Computed values

compound & symmetry & system & functional & result & lab value \\
\hline
Al2B4N3P3 & C222 & -1.5% uniaxial strain along [100] & HSE06 hybrid DFT & computed smallest direct gap 1.346 eV & - \\
Sn$_3$HfSSe$_7$ & P3m1, No. 156 & biaxial ε$_∥$ = -2.4%, (0001) plane & HSE06+D3(BJ) & computed smallest direct gap 1.446 eV; E$_{strain}$ 13.61 meV atom⁻¹; mean in-plane stress (negative in compression) -3.932 GPa & - \\
Al$_3$GaYN$_5$ & Imm2, No. 44 & - & HSE06 hybrid DFT & computed smallest direct gap 3.285 eV & - \\
La2O2Se & P-3m1 & at 2 GPa & DFT (PBEsol) & computed smallest direct gap 2.535 eV & - \\
GaIn$_4$PAs$_4$ & R3m, No. 160 & biaxial ε$_∥$ = +4.5%, (0001) plane & HSE06 hybrid DFT & computed smallest direct gap 0.367 eV & - \\
KRbSb₂S₄ & C2 & - & DD-RSH-CAM & computed smallest direct gap 3.080 eV & - \\
InLiSe$_2$ & I4$_1$/amd, No. 141 & - & DFT (PBEsol) & computed smallest direct gap 0.973 eV & InLiSe2 (Pna21): band gap 2.83 eV (298 K) \\
ordered Ge$_{0.25}$Si$_{0.75}$ & P-4m2, No. 115 & - & r2SCANh & computed smallest direct gap 1.280 eV & - \\